Computed values

formula	space group	functional	result
Zr2TiAuC	P4/mmm	r²SCAN	states at Fermi level with spin-orbit coupling 0.40 per eV per atom
K2Cu(SO4)2·6H2O	P21/c	r²SCAN	electron density of states mass 14 m_e; effective density of conduction states at 300 K 1.3e+21 per cm³; distance to the next conduction band of its spin 0.00 eV; distance to the conduction bottom of the other spin 3.09 eV; hole mass 48 m_e; hole density of states mass 12 m_e
YCo2Sn2	P21/m	r²SCAN	electrons per atom (filled shells, Y 4d) 2.1; band centre from the Fermi level (filled shells, Y 4d) -2.36 eV; electrons per atom (filled shells, Co 3d) 8.0; band centre from the Fermi level (filled shells, Co 3d) -1.76 eV; electrons per atom (filled shells, Sn 5s) 1.4; band centre from the Fermi level (filled shells, Sn 5s) -8.00 eV
C21H44LiN3Si2	P1	r2SCAN+rVV10	gap slope with pressure 248 meV/GPa; theoretical gap slope with log volume -2.24 eV; theoretical least direct gap slope with log volume -2.27 eV; hydrostatic bulk modulus 9.0 GPa
BaSr2I6	C2/m	r2SCAN with spin–orbit coupling	valence spin splitting 0.00 meV; valence spin splitting coefficient α 0.00 eV Å; conduction spin splitting 0.00 meV; conduction spin splitting coefficient α 0.00 eV Å
ordered Cu3Ge0.25Si0.75	P4/mmm	r²SCAN	electrons per atom (filled shells, Cu 3d) 9.7; band centre from the Fermi level (filled shells, Cu 3d) -3.65 eV; electrons per atom (filled shells, Ge 4s) 1.6; band centre from the Fermi level (filled shells, Ge 4s) -9.12 eV; electrons per atom (filled shells, Ge 4p) 3.4; band centre from the Fermi level (filled shells, Ge 4p) -4.32 eV
Mn23C6	Fm-3m	r²SCAN	permittivity at 633 nm (ε1) 5.2; permittivity at 633 nm (ε2) 27
Cs2VO4H	Cmc21	r²SCAN	electron density of states mass 5.7 m_e; effective density of conduction states at 300 K 3.4e+20 per cm³; distance to the next conduction band 0.00 eV; hole mass 8.4 m_e; hole density of states mass 13 m_e; effective density of valence states at 300 K 1.1e+21 per cm³
La15Y4Sc	P4/mmm	r²SCAN	log moment slope with log volume 2.21; hydrostatic bulk modulus 25.6 GPa
V4Mo3Sn	P4/mmm	r²SCAN	elastic constant (C11) 326 GPa; elastic constant (C12) 164 GPa; elastic constant (C13) 152 GPa; elastic constant (C33) 323 GPa; elastic constant (C44) 73.6 GPa; elastic constant (C66) 107 GPa
stillwellite-type strontium boroarsenate	-	r2SCAN shifted to the HSE06 gap	onset of direct absorption at 1 per μm 6.49 eV; theoretical onset above band gap 0.97 eV; onset of direct absorption at 10 per μm 7.25 eV; direct absorption at 589 nm 0.00 per μm; efficiency of an ideal solar cell 0.5 μm thick by direct absorption 0.0 %
GeTeSe	C2/m	r2SCAN+rVV10	colour CIELAB (L*) 63; colour CIELAB (a*) -1; colour CIELAB (b*) -2; colour CIELAB (C*) 2
CrPaSiO6	P-31c	r2SCAN+U	largest spin moment within a sphere 2.51 μB; mean spin splitting in the top 1 eV of filled states 0.018 eV; mean spin splitting in the bottom 1 eV of empty states 0.009 eV; best other order less best altermagnet 0.4 meV per magnetic atom
WMo3Se2S6	P-6m2	HSE06	theoretical band gap 1.17 eV
SrCa3N2I2	P3m1	r²SCAN	mean Bader basin volume (Sr) 19.1 Å³; mean Bader basin volume (Ca) 13.9 Å³; mean Bader basin volume (N) 23.3 Å³; mean Bader basin volume (I) 41.3 Å³
SrPb3Sn2Se6	C2/m	r2SCAN+rVV10	electrons per atom (filled shells, Pb 6s) 1.9; band centre from the valence band top (filled shells, Pb 6s) -7.79 eV; electrons per atom (filled shells, Pb 6p) 1.6; electrons per atom (filled shells, Sn 5s) 1.9; band centre from the valence band top (filled shells, Sn 5s) -5.88 eV; electrons per atom (filled shells, Sn 5p) 1.7